Calculated properties

Mg4AgAl (space group I422) was studied in PBEsol, where its lowest optical phonon frequency at Γ (imaginary shown as negative) equals 100.7 1/cm, its ab-plane electron-phonon resistivity at room temperature equals 9.573 μΩ-cm, its 300 K lattice-scattering resistivity along c equals 10.09 μΩ-cm, its e-ph coupling constant equals 0.378 and its electronic mean free path ℓ at room temperature equals 12.47 nm.
K2VI3F (space group Immm) was studied in r2SCAN, where its average volume per atom equals 32.1 Å3/atom.
NbPt2 (space group Fd-3m) was studied in HSE12, where its compression modulus equals 274 GPa.
Within HSE06, CsKPdH2 (space group R3m) is found to have an average volume per atom of 29.9 Å3/atom.
Within PET-OMAD-S (machine-learned potential), SrSnN (space group P4/nmm) is found to have a c44 of 40.50 GPa, a νH of 0.233, a polycrystalline P-wave velocity of 4.525 km s⁻¹, a transverse elastic wave velocity in the polycrystal of 2.670 km s⁻¹ and a Debye temperature from elastic constants of 321.6 K.
GeSn6C (space group P3m1) was studied in BEEF-vdW, where its average volume per atom equals 30.5 Å3/atom.
Within PBEsol+D3, Mg3ZnO4 (space group P4/mmm) is found to have an average volume per atom of 9.3 Å3/atom.
KCd2InSe2S2 (space group Fmm2) was studied in HSE06 (remark: doubtful: it relaxed to a cell whose proportions differ from the given one's by over 8%), where its average volume per atom equals 29.5 Å3/atom.